DFT results

Ti3ON in C2/m, monoclinic | r2SCAN meta-GGA | average volume per atom: 11.2 Å^3/atom
Ca2TiTaO6 in P2_1/m, monoclinic | r2SCAN meta-GGA | enthalpy of formation: -3.31 eV/atom